DFT results

rev-vdW-DF2 run on O2 adsorbed on (111)-oriented rhodium after prior adsorption of 1.3 C₅H₅ groups per nm², in-plane cell area 1.57 nm² finished: nearest surface Rh distance from adsorbate O = 1.98 Å, adsorbate O–O bond length = 1.44 Å